Computed values

PET-OMat-S (machine-learned potential) gives Pd₆SeTe₅ [R32, No. 155] an enthalpy of formation of -0.35 eV/atom.

LDA predicts that the As₄CdSY₄ (11-20) surface [R3m, No. 160] (thickness t = 4.5 Å) (remark: doubtful: it includes the strain energy of another functional's geometry) has a surface formation energy of 0.30 J/m2.

PBE+D3(BJ) predicts that a sheet of WMoTe4 [Pm] (1 layer) has an enthalpy of formation of -0.04 eV/atom.

PBE predicts that the intermetallic CoPd (10-10) surface [R-3m, No. 166] (thickness t = 3.9 Å) has a mean distance to the closest neighbouring atom of 2.496 Å, a slab thickness between the outermost nuclei of 2.923 Å and a shortest interatomic contact of 2.341 Å.

PBEsol predicts that the intermetallic TiGa₃ (111) surface [Pm-3m, No. 221] (thickness t = 4.5 Å) has a N(E) within ~0.2 eV of E_F of 0.845 states/eV per atom.

r2SCAN+D3(BJ)-ATM predicts that the ordered In₀.₅Ga₀.₅Sb (010) surface [Cm, No. 8] (thickness t = 8.6 Å) has a N(E) within ~0.2 eV of E_F of 0.303 states/eV per atom.

In experiments on Cu2TlSe2 (I4/mmm), a = 3.857, c = 14.038 Å. PBEsol predicts that Cu2TlSe2 [I4/mmm] has a cell parameter a of 3.778 Å, a lattice constant c of 14.14 Å, a density of 8.055 g/cm3, a mean distance to the closest neighbouring atom of 2.615 Å and a shortest interatomic contact of 2.435 Å.

PBE+D3(BJ) gives a Ti dopant on a Sn site in PtS₃SeSn [Pm, No. 6] (1 out of 4) a substitution energy of -1.82 eV.